Calculated properties

formula & method & change in stacking fault energy per unit solute concentration [mJ/m² per at.%] & SFE of the pure metal [mJ/m²] & volume change per solute atom [Å^3] \\
\hline
solid solution of bismuth in copper & DFT-r2SCAN & -8.449 & 51.074 & 16.299 \\
solid solution of lithium in silver & DFT-r2SCAN & -0.189 & 18.212 & -2.416 \\